Calculated properties

formula	system	functional	remark	reaction barrier measured from the adsorbed initial state [eV]	saddle-point energy relative to the separated-reactant asymptote [eV]	activation energy of the reverse reaction starting from the adsorbed products [eV]	largest forward energy span between any two states of the reaction profile, including desorption [eV]
α-cristobalite SiO₂(101) slab terminated with F at an areal density of 4.9 nm⁻²	etch step (*O)SiF3 + CF3(g) → *O• + SiF3(CF3)(g) (CF3• breaking the last Si-O back bond, from the Si side; once the site has reacted with 2 HF), 1.63 nm² surface cell	rev-vdW-DF2//r2SCAN+rVV10	r2SCAN+rVV10 missed its lab check on barriers; a lower path may exist; semilocal DFT tends to lower or remove radicals' barriers	2.17	2.06	0.07	2.46